Calculated properties

According to DFT-r2SCAN, Ta (Im-3m) (in biaxial tension in (100), equal strains in the plane, free along its normal) has a normal stress σ along the in-plane [010] direction at the highest point of the stress-strain curve (σ > 0 in tension) of 6.43 GPa, an in-plane normal stress component orthogonal to [010] at the stress maximum (positive if tensile) of 6.43 GPa, a smallest tantalum–tantalum separation at maximum stress between atoms that were neighbours at zero strain of 2.89 Å and a length of the longest original Ta–Ta bond at the stress maximum of 3.42 Å.
At the DFT-r2SCAN level, MoSi2 (I4/mmm) (C11b structure, in uniaxial strain normal to (100), lateral lattice held) (remark: past the first instability in r2SCAN) shows a normal stress σ along the in-plane [010] direction at the highest point of the stress-strain curve (σ > 0 in tension) of 12.8 GPa, an in-plane normal stress component orthogonal to [010] at the stress maximum (positive if tensile) of 10.9 GPa, a smallest silicon–silicon separation at maximum stress between atoms that were neighbours at zero strain of 2.52 Å, a length of the longest original Si–Si bond at the stress maximum of 2.87 Å, a shortest Mo–Si bond length at peak stress among bonds present in the unstrained crystal of 2.65 Å and a d_max(Mo–Si) at peak stress over pairs that are neighbors at zero strain of 2.81 Å.
According to DFT-r2SCAN, cubic GaAs (gallium(III) arsenide) (F-43m) (biaxial tension, ε_xx = ε_yy, σ_zz = 0, z ⊥ (111)) has a normal stress σ along the in-plane [1-10] direction at the highest point of the stress-strain curve (σ > 0 in tension) of 12.9 GPa, an in-plane normal stress component orthogonal to [1-10] at the stress maximum (positive if tensile) of 12.9 GPa, a shortest Ga–As bond length at peak stress among bonds present in the unstrained crystal of 2.44 Å and a d_max(Ga–As) at peak stress over pairs that are neighbors at zero strain of 2.85 Å.
At the DFT-r2SCAN level, Si3N4 (P63/m) (β-Si3N4-type structure, in biaxial tension in (10-10), equal strains in the plane, free along its normal) shows a normal stress σ along the in-plane [0001] direction at the highest point of the stress-strain curve (σ > 0 in tension) of 47.9 GPa, an in-plane normal stress component orthogonal to [0001] at the stress maximum (positive if tensile) of 40.9 GPa, a shortest Si–N bond length at peak stress among bonds present in the unstrained crystal of 1.73 Å and a d_max(Si–N) at peak stress over pairs that are neighbors at zero strain of 1.92 Å.
According to DFT-r2SCAN, Cu (Fm-3m) (in biaxial tension in (100), equal strains in the plane, free along its normal) has a normal stress σ along the in-plane [010] direction at the highest point of the stress-strain curve (σ > 0 in tension) of 3.48 GPa, an in-plane normal stress component orthogonal to [010] at the stress maximum (positive if tensile) of 3.48 GPa, a smallest copper–copper separation at maximum stress between atoms that were neighbours at zero strain of 2.5 Å and a length of the longest original Cu–Cu bond at the stress maximum of 2.65 Å.